DFT results

formula  system  functional  remark  transition-state energy referenced to the vapour-phase reactant [eV]
the reaction O2* → 2 O* on Ru(0001) precovered with 1.9 (Cp) per nm²  1.59 nm² cell  rev-vdW-DF2  this method missed its lab check on clean surfaces' barriers; any barrier to entering the layer is left out; the saddle is mainly another motion than the bond's breaking  -2.20
the reaction SiH3Cl* → SiH3* + Cl* on Si-terminated C49-TiSi2(021) (axes a < c < b)  -  RPBE//rev-vdW-DF2  further bonds break past the saddle  0.40